Calculated properties

| formula | space group | system | experiment | theory | result |
|---|---|---|---|---|---|
| Fe3CoB2 | Fmm2 | -0.8% biaxial strain in the (010) plane | - | DFT-LDA | largest B–ligand distance in the first coordination shell 2.104 Å; ε⊥ (normal to the (010) plane) 0.598 % |
| MgCu2-type Zn2Zr | - | - | - | WC | density of states within about 0.2 eV of the Fermi energy 1.286 states/eV per atom |
| beta-SrSi2 | No. 141 | - | SrSi2 (SrSi2 type, P4332): bulk modulus = 50.3 GPa | r2SCAN meta-GGA | bulk elastic modulus 58 GPa |
| Ga6N5P | No. 8 | +3% biaxial strain in the (001) plane | - | GFN1-xTB (tight binding) | total energy per atom referenced to zero strain 12.03 meV atom⁻¹; mean in-plane stress (negative in compression) 4.251 GPa |